{"formula": "underdense amorphous InGaZnO₄ of density 5.24 g/cm³", "case": "Zn atom (bonded to 4 O; 3.74 Å from the defect) at interstitial H (charge -1; as a hydroxyl; nearest metals Ga at 2.4 Å, Zn at 2.5 Å, Ga at 3.1 Å, Ga at 3.6 Å and Zn at 3.6 Å)", "xc": "LAK on r2SCAN geometries", "remark": "such values missed their lab check; a learned potential made the glass; it may ionize in a larger cell; metals trap two of the electrons, and in HSE06 such forms are almost never as stable as charge +1; includes a lasting rearrangement of the glass", "C_Q(⁶⁷Zn) [MHz]": 34.2}